First-principles data

Crystal	Case	Method	Remark	Result
amorphous phase of In-Ga-Zn-O with 1:3:6 cation stoichiometry	Ga atom (with a share of the trapped electrons; neighbours O at 1.88, 1.89 and 1.96 Å; nearest metal Ga at 2.39 Å; 1.73 Å from the defect) at an O vacancy with one H 3.7 Å away (charge -1; as H on metal; the missing O was bonded to 1 Ga and 3 Zn; the metals nearest to the vacant site are Ga at 1.3 Å, Ga at 1.7 Å, Zn at 2.3 Å, Zn at 3.3 Å and Zn at 3.4 Å)	LAK on r²SCAN geometries	such values missed their lab check; a learned potential made the glass; metals trap two of the electrons, and in HSE06 such forms are almost never as stable as charge +1	⁷¹Ga NMR quadrupolar coupling parameter C_Q -28.5 MHz; quadrupolar asymmetry parameter η<sub>Q</sub> 0.33
amorphous Ga-Zn-O with Ga:Zn = 1:5	Ga atom (bonded to 4 O at 1.82 to 1.88 Å), pristine, quenched model 4	LAK on r²SCAN geometries	such values missed their lab check; a learned potential made the glass	⁷¹Ga NMR quadrupolar coupling parameter C_Q 9.7 MHz
amorphous phase of In-Ga-Zn-O with 5:1:3 cation stoichiometry	Ga atom (bonded to 4 O at 1.80 to 1.90 Å), pristine, quenched model 6	LAK on r²SCAN geometries	such values missed their lab check; a learned potential made the glass	⁷¹Ga NMR quadrupolar coupling parameter C_Q -20.1 MHz
amorphous In-Ga oxide (In:Ga = 1:5)	Ga atom (neighbours O at 1.86, 1.89, 1.91, 2.03 and 2.08 Å; nearest metal Ga at 3.03 Å; 2.99 Å from the defect) at an O vacancy (charge +2; the missing O was bonded to 3 Ga; nearest metals Ga at 1.9 Å, Ga at 2.2 Å, Ga at 2.8 Å, Ga at 3.0 Å and Ga at 3.3 Å)	LAK on r²SCAN geometries	such values missed their lab check; a learned potential made the glass; includes a lasting rearrangement of the glass	⁷¹Ga NMR quadrupolar coupling parameter C_Q -21.4 MHz; quadrupolar asymmetry parameter η<sub>Q</sub> 0.46
amorphous Ga-Zn-O with Ga:Zn = 1:2	Ga atom (bonded to 4 O; 3.79 Å from the defect) at an O vacancy (charge 0; the missing O was bonded to 3 Ga; nearest metals Ga at 1.4 Å, Ga at 1.7 Å, Ga at 2.4 Å, Zn at 3.4 Å and Zn at 3.7 Å)	LAK on r²SCAN geometries	such values missed their lab check; a learned potential made the glass; includes a lasting rearrangement of the glass	⁷¹Ga NMR quadrupolar coupling parameter C_Q 25.0 MHz
amorphous InGaZnO<sub>4</sub> quenched at 3 K/ps	Ga atom (with a share of the trapped electrons; neighbours O at 1.90, 1.98 and 1.98 Å; nearest metal Zn at 2.42 Å; 1.75 Å from the defect) at an O vacancy with one H 2.2 Å away (charge -1; as H on metal; the missing O was bonded to 1 In, 1 Ga and 2 Zn; the metals nearest to the vacant site are Ga at 1.7 Å, Zn at 1.8 Å, Zn at 2.3 Å, In at 2.4 Å and Zn at 2.9 Å)	HSE06 on r²SCAN geometries	such values missed their lab check; a learned potential made the glass; metals trap two of the electrons, and in HSE06 such forms are almost never as stable as charge +1	⁷¹Ga NMR quadrupolar coupling parameter C_Q -34.2 MHz; quadrupolar asymmetry parameter η<sub>Q</sub> 0.85
amorphous In-Ga-Zn oxide (In:Ga:Zn = 3:1:2)	Ga atom (with a share of the trapped electrons; neighbours O at 1.92, 1.94 and 2.05 Å; nearest metal In at 2.87 Å; 2.45 Å from the defect) at interstitial H (charge -1; as a hydroxyl; nearest metals Ga at 2.4 Å, Ga at 2.5 Å, In at 2.6 Å, In at 2.7 Å and Zn at 3.2 Å)	HSE06 on r²SCAN geometries	such values missed their lab check; a learned potential made the glass; it may ionize in a larger cell; metals trap two of the electrons, and in HSE06 such forms are almost never as stable as charge +1	⁷¹Ga NMR quadrupolar coupling parameter C_Q 14.9 MHz; quadrupolar asymmetry parameter η<sub>Q</sub> 0.11
amorphous phase of In-Ga-Zn-O with 2:1:3 cation stoichiometry	Ga atom (bonded to 4 O at 1.82 to 1.89 Å) (the higher in coupling of 2 such), pristine, quenched model 3	LAK on r²SCAN geometries	such values missed their lab check; a learned potential made the glass	⁷¹Ga NMR quadrupolar coupling parameter C_Q -11.7 MHz
amorphous In-Ga-O with In:Ga = 1:2	Ga atom (bonded to 5 O at 1.83 to 2.21 Å), pristine, quenched model 8	r²SCAN with semicore states	such values missed their lab check; a learned potential made the glass	⁷¹Ga NMR quadrupolar coupling parameter C_Q 20.7 MHz
amorphous phase of In-Ga-Zn-O with 1:3:2 cation stoichiometry	Ga atom (bonded to 5 O; to 6 O without the defect; 3.91 Å from the defect) at interstitial H (charge +1; as a hydroxyl; nearest metals Ga at 2.5 Å, Ga at 2.5 Å, Ga at 3.3 Å, Zn at 3.4 Å and Ga at 3.5 Å)	r2SCAN	such values missed their lab check; a learned potential made the glass	⁷¹Ga NMR quadrupolar coupling parameter C_Q 12.7 MHz; quadrupolar asymmetry parameter η<sub>Q</sub> 0.67
amorphous Ga2O3	Ga atom (bonded to 6 O; 2.71 Å from the defect) at interstitial H (charge +1; as a hydroxyl; nearest metals Ga at 2.3 Å, Ga at 2.4 Å, Ga at 2.7 Å, Ga at 2.7 Å and Ga at 3.0 Å)	HSE06 on r²SCAN geometries	such values missed their lab check; a learned potential made the glass; the sign means little, as η is near 1	⁷¹Ga NMR quadrupolar coupling parameter C_Q 13.0 MHz
amorphous Ga-Zn oxide (Ga:Zn = 2:1)	Ga atom (bonded to 4 O; 2.08 Å from the defect) at an O vacancy (charge +2; the missing O was bonded to 3 Ga; nearest metals Ga at 2.1 Å, Ga at 2.1 Å, Ga at 2.6 Å, Ga at 2.8 Å and Zn at 2.9 Å)	LAK on r²SCAN geometries	such values missed their lab check; a learned potential made the glass	⁷¹Ga NMR quadrupolar coupling parameter C_Q 26.7 MHz